Computed values

## Ti₂Ru₆C (space group #225)
vdW-DF-cx results
density of states within about 0.4 eV of the Fermi level: 1.018 states/eV per atom

## Sc4ZrCu (space group P4/mmm), Pt substituting for Cu, 1 in 4
GGA-PBEsol results
density of states within about 0.4 eV of the Fermi level: 1.336 states/eV per atom